ZnHfN [Ibam] was studied in r²SCAN, where its calculated band gap equals 0.00 eV.